{"formula": "Ca3MnSi2O8", "sg": "C2/c", "xc": "PBE+U", "unit-cell parameter a [Å]": 9.643, "lattice constant b [Å]": 5.351, "cell parameter along the c axis [Å]": 13.76, "lattice angle β of the conventional cell [degrees]": 92.70}
{"formula": "Pb2TiSnO6", "sg": "#99", "case": "+2% biaxial strain in the (001) plane", "xc": "DFT-PBEsol", "unit-cell parameter a [Å]": 4.069, "cell parameter along the c axis [Å]": 7.982, "crystal density [g/cm³]": 8.507, "average nearest-neighbour interatomic distance [Å]": 2.095, "shortest O–neighbor distance in the first coordination shell [Å]": 1.831, "longest O bond length in the first coordination shell [Å]": 2.053}
{"formula": "Nb3V2N5", "sg": "#166", "xc": "DFT-PBEsol", "unit-cell parameter a [Å]": 3.019, "cell parameter along the c axis [Å]": 36.87, "crystal density [g/cm³]": 7.712, "average nearest-neighbour interatomic distance [Å]": 2.113, "shortest Nb–neighbor distance in the first coordination shell [Å]": 2.172, "longest Nb bond length in the first coordination shell [Å]": 2.177}
{"formula": "CeOS", "case": "atomically thin sheet", "xc": "DFT-PBEsol", "unit-cell parameter a [Å]": 3.842, "average nearest-neighbour interatomic distance [Å]": 2.451, "thickness excluding van der Waals radii [Å]": 10.92}
{"formula": "LaRh3Ga2", "sg": "P6/mmm", "case": "+1% biaxial strain in the (0001) plane", "xc": "DFT-PBEsol", "unit-cell parameter a [Å]": 5.628, "cell parameter along the c axis [Å]": 3.785, "crystal density [g/cm³]": 9.388, "average nearest-neighbour interatomic distance [Å]": 2.620, "shortest Ga–neighbor distance in the first coordination shell [Å]": 2.494, "longest Ga bond length in the first coordination shell [Å]": 2.494}
{"formula": "HgZnS2", "sg": "#3", "case": "-2.4% uniaxial strain along [001]", "xc": "DFT-PBEsol", "unit-cell parameter a [Å]": 6.878, "lattice constant b [Å]": 3.932, "cell parameter along the c axis [Å]": 8.740, "crystal density [g/cm³]": 6.958, "average nearest-neighbour interatomic distance [Å]": 2.374, "shortest S–neighbor distance in the first coordination shell [Å]": 2.290}
{"formula": "Mo2Pt4NiSi5", "sg": "Pm", "case": "-1% uniaxial strain along [001]", "xc": "DFT-r2SCAN", "unit-cell parameter a [Å]": 5.490, "lattice constant b [Å]": 3.442, "cell parameter along the c axis [Å]": 9.283, "crystal density [g/cm³]": 11.09, "average nearest-neighbour interatomic distance [Å]": 2.424, "shortest Mo–neighbor distance in the first coordination shell [Å]": 2.474}
{"formula": "ScLuAl2O6", "sg": "#164", "xc": "DFT-PBE", "unit-cell parameter a [Å]": 3.316, "cell parameter along the c axis [Å]": 11.57, "crystal density [g/cm³]": 5.574, "average nearest-neighbour interatomic distance [Å]": 1.935}